Computed values

When the isolated neutral Cl–Pt diatomic system (lowest-lying state found, classical elastic scattering, repulsive part of the interaction, vs. relative kinetic energy) is calculated with scalar-relativistic MP2 (remark: not checked against measurements), the cross section for momentum transfer at an energy of 100 eV is 4.03 Å², the cross section for momentum transfer at an energy of 300 eV is 2.60 Å² and the cross section for momentum transfer at an energy of 1000 eV is 1.43 Å².
We ran scalar-relativistic r2SCAN on the isolated neutral P–Co diatomic system (lowest-lying state found, classical elastic scattering, repulsive part of the interaction, vs. relative kinetic energy) (remark: not checked against measurements) and found that its cross section for momentum transfer at an energy of 100 eV is 2.82 Å², its cross section for momentum transfer at an energy of 300 eV is 1.74 Å², its cross section for momentum transfer at an energy of 1000 eV is 0.882 Å² and its cross section for momentum transfer at an energy of 3000 eV is 0.410 Å².
When the isolated neutral Ar–Hf diatomic system (lowest-lying state found, classical elastic scattering, repulsive part of the interaction, vs. relative kinetic energy) is calculated with scalar-relativistic LDA (remark: not checked against measurements), the cross section for momentum transfer at an energy of 100 eV is 4.25 Å², the cross section for momentum transfer at an energy of 300 eV is 2.57 Å², the cross section for momentum transfer at an energy of 1000 eV is 1.37 Å² and the cross section for momentum transfer at an energy of 3000 eV is 0.710 Å².
We ran scalar-relativistic MP2 on an isolated pair of neutral Ar and Pt atoms (lowest electronic state found, classical scattering by the repulsive part of the potential, by centre-of-mass energy) (remark: not checked against measurements) and found that its cross section for momentum transfer at an energy of 100 eV is 4.17 Å², its cross section for momentum transfer at an energy of 300 eV is 2.65 Å², its cross section for momentum transfer at an energy of 1000 eV is 1.47 Å² and its cross section for momentum transfer at an energy of 3000 eV is 0.761 Å².
We ran scalar-relativistic MP2 on the isolated neutral Al–Te diatomic system (lowest-lying state found, classical elastic scattering, repulsive part of the interaction, vs. relative kinetic energy) (remark: not checked against measurements; less sure, as one determinant describes the pair poorly) and found that its cross section for momentum transfer at an energy of 1000 eV is 1.21 Å² and its cross section for momentum transfer at an energy of 3000 eV is 0.572 Å².
We ran scalar-relativistic PBE0 on an isolated pair of neutral Sc and Y atoms (lowest electronic state found, classical scattering by the repulsive part of the potential, by centre-of-mass energy) (remark: not checked against measurements) and found that its cross section for momentum transfer at an energy of 100 eV is 4.14 Å², its cross section for momentum transfer at an energy of 300 eV is 2.51 Å², its cross section for momentum transfer at an energy of 1000 eV is 1.29 Å² and its cross section for momentum transfer at an energy of 3000 eV is 0.624 Å².
We ran scalar-relativistic r2SCAN on the isolated neutral Se–Sb diatomic system (lowest-lying state found, classical elastic scattering, repulsive part of the interaction, vs. relative kinetic energy) (remark: not checked against measurements) and found that its cross section for momentum transfer at an energy of 100 eV is 4.91 Å², its cross section for momentum transfer at an energy of 300 eV is 3.10 Å², its cross section for momentum transfer at an energy of 1000 eV is 1.73 Å² and its cross section for momentum transfer at an energy of 3000 eV is 0.904 Å².
When an isolated pair of neutral Se and Pb atoms (lowest electronic state found, classical scattering by the repulsive part of the potential, by centre-of-mass energy) is calculated with scalar-relativistic CCSD(T) (remark: not checked against measurements), the cross section for momentum transfer at an energy of 100 eV is 5.15 Å², the cross section for momentum transfer at an energy of 300 eV is 3.34 Å² and the cross section for momentum transfer at an energy of 1000 eV is 1.92 Å².
We ran scalar-relativistic r2SCAN on the isolated neutral Al–Y diatomic system (lowest-lying state found, classical elastic scattering, repulsive part of the interaction, vs. relative kinetic energy) (remark: not checked against measurements) and found that its cross section for momentum transfer at an energy of 100 eV is 3.89 Å², its cross section for momentum transfer at an energy of 300 eV is 2.16 Å², its cross section for momentum transfer at an energy of 1000 eV is 1.03 Å² and its cross section for momentum transfer at an energy of 3000 eV is 0.481 Å².
We ran scalar-relativistic Hartree-Fock on the isolated neutral Rb–Cd diatomic system (lowest-lying state found, classical elastic scattering, repulsive part of the interaction, vs. relative kinetic energy) (remark: not checked against measurements) and found that its cross section for momentum transfer at an energy of 100 eV is 5.09 Å², its cross section for momentum transfer at an energy of 300 eV is 3.15 Å², its cross section for momentum transfer at an energy of 1000 eV is 1.78 Å² and its cross section for momentum transfer at an energy of 3000 eV is 0.926 Å².
When an isolated pair of neutral Al and Cr atoms (lowest electronic state found, classical scattering by the repulsive part of the potential, by centre-of-mass energy) is calculated with scalar-relativistic r2SCAN (remark: not checked against measurements), the cross section for momentum transfer at an energy of 100 eV is 3.04 Å², the cross section for momentum transfer at an energy of 300 eV is 1.74 Å², the cross section for momentum transfer at an energy of 1000 eV is 0.782 Å² and the cross section for momentum transfer at an energy of 3000 eV is 0.353 Å².
When the isolated neutral Zr–Au diatomic system (lowest-lying state found, classical elastic scattering, repulsive part of the interaction, vs. relative kinetic energy) is calculated with scalar-relativistic PBE0 (remark: not checked against measurements), the cross section for momentum transfer at an energy of 100 eV is 5.14 Å², the cross section for momentum transfer at an energy of 300 eV is 3.39 Å², the cross section for momentum transfer at an energy of 1000 eV is 1.99 Å² and the cross section for momentum transfer at an energy of 3000 eV is 1.11 Å².
When the isolated neutral Xe–Hg diatomic system (lowest-lying state found, classical elastic scattering, repulsive part of the interaction, vs. relative kinetic energy) is calculated with scalar-relativistic MP2 (remark: not checked against measurements), the cross section for momentum transfer at an energy of 100 eV is 6.14 Å², the cross section for momentum transfer at an energy of 300 eV is 4.01 Å², the cross section for momentum transfer at an energy of 1000 eV is 2.34 Å² and the cross section for momentum transfer at an energy of 3000 eV is 1.30 Å².
When the isolated neutral Cu–Re diatomic system (lowest-lying state found, classical elastic scattering, repulsive part of the interaction, vs. relative kinetic energy) is calculated with scalar-relativistic PBE0 (remark: not checked against measurements), the cross section for momentum transfer at an energy of 100 eV is 4.21 Å², the cross section for momentum transfer at an energy of 300 eV is 2.73 Å², the cross section for momentum transfer at an energy of 1000 eV is 1.59 Å² and the cross section for momentum transfer at an energy of 3000 eV is 0.901 Å².
When the isolated neutral Sb–Pb diatomic system (lowest-lying state found, classical elastic scattering, repulsive part of the interaction, vs. relative kinetic energy) is calculated with scalar-relativistic MP2 (remark: not checked against measurements), the cross section for momentum transfer at an energy of 100 eV is 5.96 Å² and the cross section for momentum transfer at an energy of 300 eV is 3.97 Å².
When the isolated neutral Ni–Rb diatomic system (lowest-lying state found, classical elastic scattering, repulsive part of the interaction, vs. relative kinetic energy) is calculated with scalar-relativistic ωB97M-V (remark: not checked against measurements), the cross section for momentum transfer at an energy of 100 eV is 3.70 Å², the cross section for momentum transfer at an energy of 300 eV is 2.36 Å², the cross section for momentum transfer at an energy of 1000 eV is 1.34 Å² and the cross section for momentum transfer at an energy of 3000 eV is 0.691 Å².